DFT results

BaScCuTe<sub>3</sub>(001) slab [P2<sub>1</sub>/m, monoclinic], film 9.2 angstroms in thickness by r2SCAN => IP 4.78 eV
CaBi<sub>2</sub>O<sub>4</sub>(001) slab [C2/m, monoclinic], film 6.1 angstroms in thickness by r2SCAN => IP 5.72 eV
stannite Cu<sub>2</sub>HgGeTe<sub>4</sub>(100) slab, film 12.3 angstroms in thickness by PBEsol => IP 4.69 eV
LaNiSb [P63/mmc], (11-20) surface, 4.4 Å film by PBEsol => IP 3.79 eV
Rb2TeCl6 [I4/m], (101) surface, 11.8 Å film by mBEEF => IP 6.67 eV
CdHgTe<sub>2</sub> [P2<sub>1</sub>/c, monoclinic], 2D sheet, N = 3 layers by LDA => IP 5.20 eV
Sn<sub>5</sub>S<sub>6</sub>Se<sub>4</sub> [C2/m, monoclinic], 2D sheet, layer number N = 1 by HSE06+D3 => IP 6.76 eV
Cs<sub>2</sub>NaVO<sub>4</sub>(010) slab [P2<sub>1</sub>/m, monoclinic], film 9.2 angstroms in thickness by HSE03+SOC => IP 5.95 eV
BeP<sub>2</sub>(001) slab [P2<sub>1</sub>/c, monoclinic], film 10.3 angstroms in thickness by r²SCAN+D3(BJ)-ATM => IP 5.37 eV
BaBi2O6 [P-31m], (11-20) surface, 11.2 Å film by mBEEF => IP 7.47 eV
SiSbSe3 [R-3], sheet, 2 layers by MVS => IP 5.54 eV
VNbO<sub>4</sub>(001) slab [P2/c, monoclinic], film 5.0 angstroms in thickness by HSE06 => IP 6.20 eV
Ba<sub>2</sub>OsH<sub>6</sub>(111) slab [Fm-3m, cubic], film 18.4 angstroms in thickness by r2SCAN => IP 2.65 eV
YZnAsO(11-20) slab [R-3m, rhombohedral], film 7.8 angstroms in thickness by PBEsol => IP 4.19 eV
CsCNSe(010) slab [Pnma, orthorhombic], film 9.5 angstroms in thickness by PBEsol => IP 5.10 eV
CsSrBr<sub>3</sub>(11-20) slab [R-3, rhombohedral], film 8.1 angstroms in thickness by r2SCAN => IP 6.82 eV